Q: What does HSE06 give for a random substitutional alloy of Si$_{1.889}$Te$_{1.111}$N$_{4}$ in P6$_{3}$/m, No. 176 (remark: The cell didn't keep the structure that is given, since its atoms moved up to 1.8 Å from their sites, so its values are those of a distorted form)?
A: The calculated band gap with spin-orbit coupling is 2.04 eV.

Q: What does r2SCAN+U give for Sr2Co2O5 in Ima2?
A: The formation energy is -2.1 eV per atom.

Q: What does r2SCAN+rVV10 with HSE06 band edges give for Fe$_{Zn}$ in mercury zinc telluride HgZn$_{2}$Te$_{3}$ in Cc, No. 9 (4a site at (0.0, 0.42, 0.0)) (remark: further charges may be stable)?
A: The zero phonon line (electron capture at charge +1) is 1.13 eV, the relaxation energy (electron capture at charge +1) is 0.11 eV, the emission peak if radiative (electron capture at charge +1) is 1.02 eV and the emission width at 300 K (electron capture at charge +1) is 0.17 eV.

Q: What does HSE06 give for the (01-15) surface of SmCuO2 in R-3m (ending in half a plane of Cu over SmO2, from the bulk band edges) (remark: 4f levels left out)?
A: The electron affinity is 1.3 eV.

Task: estimate the HSE06 result for Si$_{As}$–V$_{As}$ in zinc blende BAs (remark: Si_As–v_As(0) can rearrange into a lower defect; v_As(+1) can rearrange into a lower defect).
Answer: binding energy (positive if they attract) (Si_As(-1) + v_As(+1) → Si_As–v_As(0)) 0.47 eV

Task: estimate the HSE06 result for interstitial Lu in Lu2O3 in Ia-3 (remark: further charges may be stable).
Answer: zero phonon line (hole capture at charge +2) 3.91 eV, relaxation energy (hole capture at charge +2) 0.97 eV, mean phonon energy (hole capture at charge +2) 49 meV, lower bound on the Huang Rhys factor (hole capture at charge +2) 19.6, classical barrier to nonradiative capture (hole capture at charge +2) 2.23 eV and emission peak if radiative (hole capture at charge +2) 2.94 eV

Q: What does r²SCAN give for the (110) surface of Fe5Ga in Cmmm (ending in Ga over Fe)?
A: The work function is 4.5 eV.

Task: estimate the r2SCAN+rVV10 result for the (0001) surface of Sn5Te6 in R-3m (ending in Te over Sn).
Answer: cleavage energy 21.3 meV/Å² and tensile surface stress averaged over directions 0.2 N/m

Task: estimate the r2SCAN with HSE06 band edges result for Nb vacancy in NbRhGe in F-43m.
Answer: transition level above valence band (-2/-3) 1.17 eV and transition level below conduction band (-2/-3) 0.18 eV

Q: What does r2SCAN with HSE06 band edges give for Na$_{i}$ in rubidium sodium rhenium oxide Rb$_{2}$Na$_{3}$ReO$_{6}$ in C2/m, No. 12 (at the allowed chemical potentials that minimize its formation energy) (remark: further charges may be stable)?
A: The formation energy with Fermi level at valence band top (charge +1) is -2.25 eV and the formation energy with Fermi level at valence band top (charge 0) is 0.22 eV.

Q: What does r2SCAN+rVV10 with HSE06 band edges give for V$_{O}$ in C$_{15}$H$_{10}$CdO$_{6}$ in P2/c, No. 13 (Wyckoff 2e, x = 0, y = 0.51, z = 0.25, equilibrated with the competing phases the compound would decompose into) (remark: further charges may be stable)?
A: The formation energy with Fermi level at valence band top (charge +2) is -1.38 eV and the formation energy with Fermi level at valence band top (charge 0) is 1.25 eV.

Q: What does r2SCAN with HSE06 band edges give for O$_{F}$ in Mg$_{2}$(BO$_{3}$)F in Pnma, No. 62 (remark: further charges may be stable)?
A: The emission width at 300 K (electron capture at charge 0) is 0.85 eV.

Task: estimate the r2SCAN+rVV10 result for the calcium protactinium bromide CaPaBr$_{6}$ in C2/m, No. 12.
Answer: layer electron affinity 4.27 eV, layer net moment 1 μB per formula unit, layer thickness between outermost nuclei 3.88 Å, layer spacing in the crystal 5.86 Å and shortest contact between layers 3.92 Å

Q: What does r2SCAN with HSE06 band edges give for interstitial Li in rutile HfO2 in P42/mnm (in the growth that favours it most) (remark: further charges may be stable)?
A: The formation energy with Fermi level in mid gap is -0.92 eV.

Q: What does r2SCAN with HSE06 band edges give for H$_{i}$ in MgAgAs-type TiPtGe (at the allowed chemical potentials that minimize its formation energy)?
A: The formation energy with Fermi level in mid gap is 1.89 eV.

Task: estimate the r²SCAN result for V$_{Sc}$[0] in intermetallic Sc$_{8}$PtAu$_{2}$ in C2/m, No. 12 (4i site at (0.09, 0, 0.45), Sc-rich conditions).
Answer: formation energy 1.5 eV

Q: What does r²SCAN give for the (10$\bar{1}$1) surface of YZnPO in R$\bar{3}$m, No. 166 (outermost layer Zn, subsurface P and O)?
A: The empty surface states below conduction bottom is 1.10 eV and the tensile surface stress averaged over directions is 0.3 N/m.

Q: What does r2SCAN with HSE06 band edges give for interstitial H in Al2Mo3O12 in Pbcn?
A: The emission width at 300 K (hole capture at charge 0) is 0.76 eV.

Task: estimate the HSE06 result for F on O's site next to interstitial H in MgO in Fm-3m.
Answer: binding energy (positive if they attract) (F_O(+1) + H_i(+1) → F_O–H_i(+2)) -0.38 eV and binding energy (positive if they attract) (F_O(+1) + H_i(-1) → F_O–H_i(0)) 1.90 eV

Task: estimate the r²SCAN result for the (100) surface of Hf2NiP in P21/m (ending in P over Hf).
Answer: work function 4.3 eV

Task: estimate the r2SCAN+rVV10 result for C$_{14}$H$_{14}$Br$_{2}$N$_{4}$Pb in P2/c, No. 13.
Answer: layer electron affinity 3.57 eV, layer thickness between outermost nuclei 5.61 Å, layer spacing in the crystal 6.74 Å and shortest contact between layers 2.75 Å

Task: estimate the r²SCAN result for Se$_{Si}$–Si$_{i}$ in Si-I (remark: Se_Si–Si_i(0) has rearranged away from the named sites).
Answer: binding energy (positive if they attract) (Se_Si(0) + Si_i(0) → Se_Si–Si_i(0)) 2.92 eV

Q: What does HSE06 give for Sn$_{In}$ in ZnInPS in R3m, No. 160 (remark: further charges may be stable)?
A: The transition level above valence band (+1/0) is 1.68 eV and the transition level below conduction band (+1/0) is 0.02 eV.

Task: estimate the HSE06 result for the (20$\bar{3}$) surface of Pb$_{2}$CdO$_{2}$Cl$_{2}$ in C2/m, No. 12 (outermost layer Pb, subsurface O, Cl and O, from the bulk band edges).
Answer: electron affinity 2.8 eV